gaseous MoCl3(OiPr)⁻, quartet, anion of: trichloro(isopropoxo)molybdenum
functional: ωB97X-D3(BJ)
Hirshfeld charge on Mo: 0.49 e
algebraically smallest Hirshfeld charge of an individual chlorine atom: -0.42 e
max. Hirshfeld charge on one Cl atom: -0.35 e
Hirshfeld partial charge of the isopropoxo ligand: -0.32 e
Hirshfeld ρ_s(Mo): 2.50
min. Hirshfeld spin on one Cl atom: 0.11

gaseous Mo(MeCp)(CO)2(NO), name: dicarbonyl(methylcyclopentadienyl)(nitrosyl)molybdenum
functional: ωB97X-D3(BJ)
Hirshfeld charge on Mo: 0.35 e
total Hirshfeld charge of the CH₃C₅H₄ fragment: -0.01 e
sum of the C and O Hirshfeld charges in each carbonyl ligand: -0.08 e
Hirshfeld charge on the nitrosyl ligand: -0.20 e

gaseous MoSCl, name: chlorosulfidomolybdenum
functional: ωB97X-D3(BJ)
Hirshfeld charge on Mo: 0.49 e
Hirshfeld charge on S: -0.24 e
Hirshfeld charge on Cl: -0.24 e
Hirshfeld ρ_s(Mo): 3.05
Hirshfeld ρ_s(S): -0.13
Hirshfeld ρ_s(Cl): 0.07

gaseous MoO2Et⁺, singlet, cation of: ethyldioxomolybdenum
functional: ωB97X-D3(BJ)
Hirshfeld charge on Mo: 1.17 e
Hirshfeld charge q(O) per atom: -0.23 e
Hirshfeld charge of the ethyl ligand: 0.29 e

gaseous Mo(MeCp)(CO)2⁺, triplet, cation of: dicarbonyl(methylcyclopentadienyl)molybdenum
functional: ωB97X-D3(BJ)
remark: a ground state's spin is unsure
Hirshfeld charge on Mo: 0.57 e
total Hirshfeld charge of the CH₃C₅H₄ fragment: 0.30 e
sum of the C and O Hirshfeld charges in each carbonyl ligand: 0.07 e
Hirshfeld ρ_s(Mo): 1.58
MeCp spin population (Hirshfeld): 0.15
sum of the C and O Hirshfeld spin populations in each carbonyl ligand: 0.13

gaseous MoMe2⁺, quartet, cation of: dimethylmolybdenum
functional: ωB97X-D3(BJ)
Hirshfeld charge on Mo: 1.01 e
net charge on each methyl ligand from Hirshfeld population analysis: 0.00 e
Hirshfeld ρ_s(Mo): 2.90
sum of Hirshfeld atomic spin populations within each CH3 ligand: 0.05

gaseous MoCl4(NH2), name: amidotetrachloromolybdenum
functional: ωB97X-D3(BJ)
Hirshfeld charge on Mo: 0.70 e
algebraically smallest Hirshfeld charge of an individual chlorine atom: -0.21 e
max. Hirshfeld charge on one Cl atom: -0.14 e
sum of Hirshfeld atomic charges in the amido ligand: 0.00 e
Hirshfeld ρ_s(Mo): 0.80
min. Hirshfeld spin on one Cl atom: 0.01

gaseous Mo(EtCp)2H⁺, triplet, cation of: bis(ethylcyclopentadienyl)hydridomolybdenum
functional: ωB97X-D3(BJ)
remark: a ground state's spin is unsure
Hirshfeld charge on Mo: 0.55 e
least positive Hirshfeld charge on one ethylcyclopentadienyl ligand: 0.26 e
most positive Hirshfeld charge on one ethylcyclopentadienyl ligand: 0.27 e
Hirshfeld (stockholder) charge of the terminal H directly attached to the central Mo: -0.07 e
Hirshfeld ρ_s(Mo): 1.68
lowest Hirshfeld spin population on one ethylcyclopentadienyl ligand: 0.14